Rh2NbSi (P4/mmm); r2SCAN meta-GGA; volume per atom 14 Å3/atom
potassium magnesium carbonate (K2Mg(CO3)2) (R-3m); r²SCAN shifted to the HSE06 gap; long-wavelength refractive index 1.59; high-frequency dielectric constant 2.52; n at 589 nm 1.60; long-wavelength Δn 0.149; birefringence at 589 nm 0.157; Abbe number 74
Cu3Ag5 (P4mm); r2SCAN meta-GGA; ω_p 8.25 eV; v_F,rms 12.2 ×10⁵ m/s; ρ·λ 9.12 ×10⁻¹⁶ Ω m²; minimum plasma frequency 8.15 eV; largest principal value of ω_p 8.30 eV; resistivity–mean free path product along the best axis 8.71 ×10⁻¹⁶ Ω m²
LaMgGa2 (Pnma); r2SCAN meta-GGA; σ_abs/V for a small spherical nanoparticle in water at λ = 400–700 nm 15 μm²/μm³; σ_abs/V for a small spherical nanoparticle in water at λ = 700–1350 nm 6.1 μm²/μm³
Sr2Pt2Ga (C2/c); r2SCAN meta-GGA; density of states at the Fermi level 0.24 per eV per atom
Hf6ZnIn (P4/mmm); r2SCAN meta-GGA; bare conduction-electron plasma energy E_p 3.31 eV; lowest-energy plasmon 14.66 eV; −Re(ε)/Im(ε) at a wavelength of 633 nm 0.23; solar absorptance α_s (opaque) 38 %; luminous transmittance T_lum for a 10 nm thin film 21 %; bandwidth of hyperbolic dispersion 0.00 eV
EuAg2Zn3 (P6/mmm); r2SCAN meta-GGA; bandwidth of hyperbolic dispersion 0.00 eV; mean imaginary part of the interband dielectric function from 800 to 2500 nm 41
Pt2AgSi4 (R-3m); r2SCAN meta-GGA; real part of the dielectric constant at a wavelength of 633 nm -3.9; imaginary dielectric function ε_2(633 nm) 14